Compound  Space group  Theory  Remark  Density of states within about 0.2 eV of the Fermi level [states/eV per atom]  Mean Fermi velocity [10⁵ m/s]
orthorhombic Mo2CSi  Imm2, No. 44  r2SCAN+rVV10+SOC  doubtful: the cells may differ in a second way, such as a distortion that only some of them made, so their differences needn't come from the stated change  0.518  4.108